First-principles data

| Compound | Space group | Functional | Result |
|---|---|---|---|
| Y$_{2}$Si | I4/mcm, no. 140 | HSE06 | density of states within about 0.2 eV of the Fermi level 1.059 states/eV per atom |
| Hg$_{4}$S$_{2}$SeTe | I$\bar{4}$2m, no. 121 | MACE-MPA-0 (machine-learned potential) | bulk modulus 41 GPa |